DFT results

At the DFT (PBEsol) level, interstitial fluorine in the asymmetric Σ75 52.2° grain boundary (3 -4 0)/(2 -11 10) of body-centred cubic molybdenum (MLFF-screened site, rank 16 out of 129 counting from the most stable, areal solute concentration 0.67 atoms/nm²) (remark: not checked against measurements) shows a segregation energy relative to the most stable bulk Mo site (negative = bound) of -2.48 eV.